hexagonal MoCo7 in P-6m2; MS-B86bl (remark: doubtful); mean atomic volume 10.9 Å³ per atom
tetragonal GeTe3 in P4/mmm; revTPSS; formation energy from the elements 0.04 eV per atom
monoclinic TlCuTiSe3 in P2_1/m; r²SCAN; mean atomic volume 23.2 Å³ per atom
hexagonal Fe3AlGe2 in P6/mmm, non-spin-polarized; WC (remark: doubtful: it includes the strain energy of another functional's geometry); E − EFM (reference started ferromagnetic) 243.1 meV per Fe atom